{"formula": "YInSc2Ga2N6", "sg": "C2", "xc": "DFT-PBE", "direction-averaged hole mass m_h (harmonic mean) [mₑ]": 0.437}